TiSi₂ (No. 70), C54 crystal, b axis shortest and c longest, stretched parallel to [110], all but the axial stress relaxed | r²SCAN | dilatation at 14% applied strain in tension 11.6 % | dilatation at 14.6% applied strain in tension 12.0 % | dilatation at 15% applied strain in tension 12.3 % | dilatation at 15.3% applied strain in tension 12.6 % | dilatation at 15.6% applied strain in tension 12.8 % | dilatation at 16.2% applied strain in tension 13.5 %
Ta (No. 229), fully relaxed (110)[1-11] shear deformation | r²SCAN | volume strain ε_V under 1.4% applied shear strain 0.0 % | volume strain ε_V under 3.5% applied shear strain 0.0 % | volume strain ε_V under 7% applied shear strain 0.2 % | volume strain ε_V under 10.5% applied shear strain 0.3 % | volume strain ε_V under 11.4% applied shear strain 0.4 %
SiO₂ (No. 152), low-quartz structure, tension ∥ [10-10], all other σ_ij = 0 | r²SCAN | dilatation at 27.5% applied strain in tension 5.9 % | dilatation at 30% applied strain in tension 6.2 % | dilatation at 32.5% applied strain in tension 6.5 % | dilatation at 35% applied strain in tension 6.9 % | dilatation at 37.5% applied strain in tension 7.2 % | dilatation at 40% applied strain in tension 7.6 %
GaN (No. 186), ordered alloy with In on 1 of 4 Ga sites, wurtzite phase, neutral Ga₃InN₄ cell with P3m1 symmetry, In ordered in complete (0001) layers, under uniaxial tensile stress along [0001] | r²SCAN | dilatation at 1% applied strain in tension 0.6 % | dilatation at 2.5% applied strain in tension 1.5 % | dilatation at 5% applied strain in tension 3.1 % | dilatation at 7.5% applied strain in tension 4.8 % | dilatation at 10% applied strain in tension 6.7 % | dilatation at 12.5% applied strain in tension 8.9 %
TiN (No. 225), stretched along [111] with all other stress components relaxed to a constant 4 GPa hydrostatic pressure, stress and strain in excess of their hydrostatic values | r²SCAN (remark: past the first instability in r2SCAN) | dilatation at 17.5% applied strain in tension 10.3 % | dilatation at 20% applied strain in tension 12.1 % | dilatation at 22.5% applied strain in tension 13.9 % | dilatation at 25% applied strain in tension 15.8 % | dilatation at 27.5% applied strain in tension 17.7 % | dilatation at 30% applied strain in tension 19.8 %
Ir (No. 225), under equibiaxial tensile strain in the (111) plane, relaxed along the normal | r²SCAN (remark: past the first instability in r2SCAN) | change in volume when biaxially strained by 8% 11.9 % | change in volume when biaxially strained by 10% 14.8 % | change in volume when biaxially strained by 12% 17.4 % | change in volume when biaxially strained by 13% 18.7 % | change in volume when biaxially strained by 14% 19.9 % | change in volume when biaxially strained by 16% 21.8 %
Si (No. 227), stretched along [111] with all other stress components relaxed to a constant 4 GPa hydrostatic pressure, stress and strain in excess of their hydrostatic values | r²SCAN | dilatation at 15% applied strain in tension 10.3 % | dilatation at 17.5% applied strain in tension 12.3 % | dilatation at 20% applied strain in tension 14.2 % | dilatation at 22.5% applied strain in tension 16.2 % | dilatation at 25% applied strain in tension 17.9 %
AlN (No. 186), wurtzite, [2-1-10] tension under constant 2 GPa hydrostatic tensile stress, other stress components relaxed, stress and strain relative to the hydrostatic state | r²SCAN | dilatation at 1% applied strain in tension 0.5 % | dilatation at 2.5% applied strain in tension 1.3 % | dilatation at 5% applied strain in tension 2.4 % | dilatation at 7.5% applied strain in tension 3.3 % | dilatation at 10% applied strain in tension 4.2 % | dilatation at 12.5% applied strain in tension 4.6 %